Simulation summary

We ran r²SCAN + dilute-defect thermodynamics on a titanium-on-aluminum antisite defect in Al3Ti (titanium trialuminide) [I4/mmm] (site of multiplicity 4 and symmetry -4m2, D022 structure) (remark: not checked against measurements; uses lower magnetic states in which it wasn't relaxed) and found that its E_f^eff (300 °C, stoichiometric) is 1.85 eV, its effective formation energy at 300 °C with 0.2 at.% excess Al is 3.18 eV and its effective formation energy at 300 °C with 0.2 at.% excess Ti is 0.50 eV.
We ran PBE0-D3(BJ)/SMD//B3LYP-D4 with 12 explicit outer waters on the aqueous equilibrium [Ge(OH)5]⁻ + C6H6O2 ⇌ [Ge(C6H4O2)(OH)3]⁻ + 2 H2O (ligand, in any protonation state: catecholate) (remark: not checked against measurements, and ωB97M-V/SMD's mean absolute error on binding constants is 1.8 log units) and found that its log K at 25 °C is 7.6.
We ran transition-state theory on r²SCAN+rVV10 on the reaction OH* + MeSO3H → O3SMe* + H2O (MeSO3H = methanesulfonic acid) on amorphous Al2O3 with 7.2×10¹⁴ OH/cm² (1.11 nm² cell, gas at 10 Pa) (remark: this method missed its lab check on sticking probabilities; an upper limit; no saddle was found; one patch of a glass that a learned potential made; the slab has a lower form; with estimated vibrations) and found that its log10(net TOF / s⁻¹) at 150 °C, without competing reactions is 4.4, its log10(net TOF / s⁻¹) at 250 °C, without competing reactions is 4.4, its log10(net TOF / s⁻¹) at 350 °C, without competing reactions is 4.3 and its log10(net TOF / s⁻¹) at 450 °C, without competing reactions is 4.2.
When an O atom (bonded to 3 Ga; 2.97 Å from the defect) at an O vacancy holding two H (charge 0; as two H on metals; the missing O was bonded to 1 In, 2 Ga and 1 Zn; nearest metals Ga at 1.8 Å, Ga at 2.1 Å, In at 2.1 Å, Zn at 2.6 Å and Zn at 3.6 Å) in non-crystalline In–Ga–Zn oxide with [In]:[Ga]:[Zn] = 1:2:1 is calculated with r2SCAN (remark: such values missed their lab check; a learned potential made the glass), the ¹⁷O quadrupolar coupling constant C_Q is 5.72 MHz and the electric-field-gradient (EFG) asymmetry η is 0.43.
We ran rev-vdW-DF2//r²SCAN+rVV10 on the reaction H2O(g) → OH* + H* (dissociative adsorption) at two bonded surface atoms (bare Si and bare Si) on H/Si(110) surface, H-covered everywhere but the reaction site (1.25 nm² cell) (remark: r2SCAN+rVV10 missed its lab check on barriers) and found that its activation energy from the adsorbed state is 0.54 eV, its ETS − E(separated reactants) is -0.30 eV and its barrier for the reverse reaction is 2.33 eV.
We ran B2GP-PLYP-D3(BJ)//ωB97X-D3(BJ) on the gas-phase ion-pair formation e⁻ + SnCl4(NCMe) → SnCl3(NCMe)⁺ + Cl⁻ + e⁻ (NCMe: acetonitrile) (remark: not checked against measurements) and found that its thermodynamic threshold (T = 0 K) is 6.59 eV.
We ran ωB97M-V//ωB97X-D3(BJ) on the gas-phase dissociation As(tBu)Cl2⁺ → As(tBu)Cl⁺ + Cl (remark: not checked against measurements) and found that its energy of dissociation at 0 K is 2.36 eV.
We ran RPBE//r²SCAN+rVV10 on the removal of one surface atom as ZrF4(g) on rearranged fluorinated m-ZrO2(-111) with surface F, after HF adsorption to a coverage of 3.0 nm⁻² (1.33 nm² cell) (remark: not checked against measurements; a rebuilt layer, which a real surface needn't reach; an upper bound) and found that its removal energy at the easiest site found, with any ligands taken from the surface is 0.29 eV.
We ran RPBE//r²SCAN+rVV10 on the reaction Zr* + 4 F* + 3 SiCl4(g) → ZrFCl3(g) + 3 SiFCl3(g) at the added Zr atom (originally bonded to 6 F) on β-ZrF4(100) with one added ZrF4 unit (1.54 nm² cell) (remark: r2SCAN+rVV10 missed its lab check on which materials etch) and found that its ΔE_overall per atom removed is -0.87 eV.
We ran rev-vdW-DF2 on loss of one O atom from adsorbed HCHO to the surface, forming CH2* and O*, on Al-terminated RuAl(100) (remark: not checked against measurements) and found that its ΔE_rxn (species adsorbed separately) is -0.47 eV.
We ran r2SCAN on a Zn atom (bonded to 4 O; to 5 O without the defect; 2.54 Å from the defect) at interstitial H (charge -1; as a hydroxyl; nearest metals Zn at 2.5 Å, Ga at 2.6 Å, In at 2.8 Å, In at 2.9 Å and In at 3.0 Å) in non-crystalline In–Ga–Zn oxide with [In]:[Ga]:[Zn] = 2:3:1 (remark: not checked against measurements; a learned potential made the glass; metals trap two of the electrons, and in HSE06 such forms are almost never as stable as charge +1; includes a lasting rearrangement of the glass; without the cell's charged background, about 0.2 eV higher per unit of positive charge; with the core hole its sign may differ) and found that its Zn 1s BE shift (initial state only) vs. mean Zn BE of the defect-free film is 0.11 eV and its initial-state Zn 1s core-level binding energy shift relative to the same atom in the defect-free structure is -0.06 eV.
We ran r2SCAN on an O atom (neighbours In at 2.09 Å (which has 5 O), In at 2.11 Å (6 O), In at 2.12 Å (6 O); 2.71 Å from the defect) at interstitial H (charge -1; as H on metal; nearest metals Zn at 1.7 Å, In at 1.9 Å, Zn at 2.4 Å, In at 3.1 Å and Ga at 3.5 Å) in amorphous InGaZnO4 (remark: not checked against measurements; a learned potential made the glass; usually not the lowest form at this charge; without the cell's charged background, about 0.2 eV higher per unit of positive charge; with the core hole its sign may differ) and found that its O 1s BE shift (initial state only) vs. mean O BE of the defect-free film is -0.70 eV and its initial-state O 1s core-level binding energy shift relative to the same atom in the defect-free structure is -0.42 eV.
We ran LAK on r²SCAN geometries on a Ga atom (bonded to 5 O at 1.87 to 1.99 Å) in a-InGaO (In:Ga = 1:5) (defect-free, quenched sample 2) (remark: such values missed their lab check; a learned potential made the glass) and found that its NQCC C_Q for Ga-71 is 16.7 MHz.
When the gas-phase dissociative electron attachment e⁻ + Ti(OMe)3(SMe) → Ti(OMe)3 + SMe⁻ is calculated with ωB97M-V//ωB97X-D3(BJ) (remark: not checked against measurements), the thermodynamic threshold (T = 0 K) is 0.91 eV.
When Li2IrIn [F-43m] (r2SCAN structure) is calculated with HSE06 + Boltzmann transport with a constant mean free path (remark: not checked against measurements), the transverse orbital magnetoresistance Δρ/ρ at Bλ = 100 T nm (averaged over three axes) is 0.56 %, the transverse orbital magnetoresistance Δρ/ρ at Bλ = 1000 T nm (averaged over three axes) is 20 %, the three-axis-averaged longitudinal orbital magnetoresistance at Bλ = 100 T·nm is 0.23 % and the three-axis-averaged longitudinal orbital magnetoresistance at Bλ = 1000 T·nm is 5.5 %.
When CO2* → CO* + O* on the Si-terminated tetragonal WSi2(112) surface is calculated with harmonic transition-state theory on optB88-vdW//rev-vdW-DF2 (remark: the same calculation in rev-vdW-DF2 missed its lab check on barriers; the surface itself rearranges), the log10(k_rev/s⁻¹) at 300 °C, per site at unit coverages is 6.3.